With HSE03, we obtain for tetragonal LaIr2B2N (#139) (uniaxially strained by -0.8% along [001]) a density of states within about 0.2 eV of the Fermi level of 0.108 states/eV per atom, an energy relative to the unstrained cell of 0.715 meV/atom and a uniaxial stress, positive in tension of -1.972 GPa.